According to r2SCAN with independent particles and HSE06's gap, where absorption reaches 1 per μm, YSiBrF$_4$ [P2$_1$/m, No. 11] has an E(α = 1 μm⁻¹) of 3.05 eV.
At the r2SCAN+rVV10 with independent particles and r2SCAN+rVV10's gap, where absorption reaches 1 per μm level, Pr$_{16}$K$_{18}$Se$_3$S$_{32}$ [P2, No. 3] (gap: own, wavelength: 589, thickness: 500) (remark: by direct transitions alone, 0.84 eV above the indirect gap) shows an E(α = 1 μm⁻¹) of 1.84 eV.
According to r2SCAN with independent particles and HSE06's gap, where absorption reaches 1 per μm, ordered KTe$_{0.5}$Se$_{0.5}$ [Pnma, No. 62] (remark: by direct transitions alone, 0.70 eV above the indirect gap) has an E(α = 1 μm⁻¹) of 2.93 eV.
At the r2SCAN+rVV10 with independent particles and HSE06's gap, where absorption reaches 1 per μm level, Al$_6$(C$_3$H$_8$N$_6$)F$_{20}$·2H$_2$O [P1, No. 1] (gap: HSE06, wavelength: 200, thickness: 500) shows an E(α = 1 μm⁻¹) of 5.92 eV.
At the an independent-particle absorption spectrum (r2SCAN, shifted to G0W0's gap) level, LiAu (lithium auride) [F$\bar{4}$3m, No. 216] (remark: by direct transitions alone, 0.75 eV above the indirect gap) shows an E(α = 1 μm⁻¹) of 3.43 eV.
According to r2SCAN with independent particles and HSE06's gap, where absorption reaches 1 per μm, GeSb$_{12}$O$_{20}$ [I23, No. 197] (remark: by direct transitions alone, 0.51 eV above the indirect gap) has an E(α = 1 μm⁻¹) of 3.86 eV.
At the r2SCAN with independent particles and HSEsol's gap, where absorption reaches 1 per μm level, InKSb$_4$ [Pnma, No. 62] (gap: own, wavelength: 589, thickness: 500) shows an E(α = 1 μm⁻¹) of 0.84 eV.
At the r2SCAN with independent particles and G0W0's gap, where absorption reaches 1 per μm level, CaYTa2O3N3 [R3] (gap: G0W0, wavelength: 589, thickness: 500) (remark: by direct transitions alone, 0.11 eV above the indirect gap) shows an E(α = 1 μm⁻¹) of 3.36 eV.
According to r2SCAN with independent particles and HSE06's gap, where absorption reaches 1 per μm, Mg2AsI6F [P-1] (remark: by direct transitions alone, 0.04 eV above the indirect gap) has an E(α = 1 μm⁻¹) of 3.25 eV.
At the an independent-particle absorption spectrum (r2SCAN, shifted to HSE06's gap) level, HfScAgO$_4$ [Pnma, No. 62] (remark: by direct transitions alone, 0.62 eV above the indirect gap) shows an E(α = 1 μm⁻¹) of 4.43 eV.
According to r2SCAN+rVV10 with independent particles and HSE06's gap, where absorption reaches 1 per μm, Ga$_4$Cd$_9$Te$_{11}$ [Pmm2, No. 25] has an E(α = 1 μm⁻¹) of 0.82 eV.
At the r2SCAN+rVV10 with independent particles and HSE06's gap, where absorption reaches 1 per μm level, Ga$_4$As$_4$H$_4$ICl$_3$ [Pm, No. 6] (remark: 0.44 eV above the gap) shows an E(α = 1 μm⁻¹) of 2.09 eV.
According to r2SCAN with independent particles and HSE06's gap, where absorption reaches 1 per μm, Y2W3O12 [P-1] (gap: HSE06, wavelength: 420, thickness: 500) (remark: by direct transitions alone, 0.13 eV above the indirect gap) has an E(α = 1 μm⁻¹) of 5.89 eV.
According to r2SCAN with independent particles and G0W0's gap, where absorption reaches 1 per μm, Ta2O3Cl3 [P4/mmm] (gap: G0W0, wavelength: 444, thickness: 500) (remark: by direct transitions alone, 0.10 eV above the indirect gap) has an E(α = 1 μm⁻¹) of 2.74 eV.
According to r2SCAN with independent particles and HSE06's gap, where absorption reaches 1 per μm, Al$_2$ZnMgSb$_2$Te$_2$ [P2$_1$, No. 4] (gap: HSE06, wavelength: 633, thickness: 500) has an E(α = 1 μm⁻¹) of 2.39 eV.
According to r2SCAN+rVV10 with independent particles and HSE06's gap, where absorption reaches 1 per μm, AgGaTe$_2$ (silver gallium telluride) [I$\bar{4}$2d, No. 122] has an E(α = 1 μm⁻¹) of 1.41 eV.